First-principles data

Task: estimate the DFT-r2SCAN result for rhombohedral Y8GeSe3S3 (space group R-3m).
Answer: Ge-site Vzz -0.11 ×10²¹ V/m², Ge quadrupolar asymmetry parameter ηQ 0.00, Ge quadrupolar coupling constant CQ (absolute value) 0.535 MHz, highest Ge NQR frequency 0.089 MHz, Se-site Vzz -3.78 ×10²¹ V/m² and Se quadrupolar asymmetry parameter ηQ 0.38

Task: estimate the DFT-r2SCAN result for hexagonal YCu2Zn3 (space group P6/mmm).
Answer: Zn-site Vzz -3.28 ×10²¹ V/m², Zn quadrupolar asymmetry parameter ηQ 0.74, Zn quadrupolar coupling constant CQ (absolute value) 9.68 MHz and highest Zn NQR frequency 2.67 MHz

Q: What does DFT-r2SCAN give for tetragonal Ti4NbIr5 (space group P4/mmm)?
A: The Nb-site Vzz is -1.07 ×10²¹ V/m², the Nb quadrupolar asymmetry parameter ηQ is 0.00, the Nb quadrupolar coupling constant CQ (absolute value) is 8.27 MHz and the highest Nb NQR frequency is 1.38 MHz.

Q: What does DFT-r2SCAN give for LaTiAsO (space group P4/nmm)?
A: The La-site Vzz is 4.74 ×10²¹ V/m², the La quadrupolar asymmetry parameter ηQ is 0.00, the La quadrupolar coupling constant CQ (absolute value) is 23.6 MHz, the highest La NQR frequency is 5.06 MHz, the Ti-site Vzz is 5.33 ×10²¹ V/m² and the Ti quadrupolar asymmetry parameter ηQ is 0.00.